crystal & symmetry & method & formation energy [eV per atom] \\
\hline
HfCu2Cs2Se4 & P42/mcm, tetragonal & DFT-PBE & -0.99 \\